First-principles data

Compound	Space group	Case	Method	Remark	Result	experimental value
ordered LiZnAs$_{0.5}$P$_{0.5}$	Cm, No. 8	-	HSE06	-	computed smallest direct gap 1.758 eV	-
Pd5Sn	C2/m	-	optB86b-vdW	-	electronic density of states near the Fermi level (within about 0.2 eV) 0.595 states/eV per atom	-
Ca3S2Se	Immm	-	PET-OMAD-S (machine-learned potential)	-	volume 23.3 Å³ per atom	-
H5NCl2	Imm2	at 2 GPa	HSE06+D3	without LO-TO splitting	highest Γ-point phonon frequency 3315 cm⁻¹	-
bismuth sulfide (Bi$_{2}$S$_{3}$)	R$\bar{3}$c, No. 167	+0.8% uniaxial strain along [0001]	HSE06	-	computed band gap 1.69 eV	unstrained Bi2S3 (orthorhombic, Pnma): band gap = 1.3 eV
La2NiSb	Amm2	-	MACE-MPA-0 (machine-learned potential)	without LO-TO splitting	highest Γ-point phonon frequency 134 cm⁻¹	-
TaW$_{3}$	P2/m, No. 10	-	GGA-PBEsol	-	min. optical phonon freq. at Γ (imag. as negative) 147.5 cm⁻¹; total EPC strength λ 0.172; 300 K electron mean free path 27.11 nm	-
ordered Ga$_{0.5}$Al$_{0.5}$BP$_{2}$	Pm, No. 6	-2.4% biaxial strain in the (100) plane, other dimensions held	GGA-PBEsol	-	energy relative to the unstrained structure 17.48 meV atom⁻¹; avg. in-plane stress (+ = tension) -7.810 GPa	-
Li2LuO6Br	R-3	at 8 GPa	CHGNet 0.3.0+D3(BJ) (machine-learned potential)	-	volume 10.0 Å³ per atom	-
PtNi$_{4}$	I4/m, No. 87	-	HSE06	doubtful: it relaxed to a cell whose proportions differ from the given one's by over 8%	net magnetic moment μ 0.77 μB/atom	-
Sr$_{2}$BaBN$_{3}$	P4/mmm, No. 123	-	MACE-MPA-0 (machine-learned potential)	-	formation energy per atom -0.90 eV atom⁻¹	-
In2PbI5Cl	P1	-	LDA	doubtful: it includes the strain energy of another functional's geometry	formation energy per atom -0.87 eV atom⁻¹	-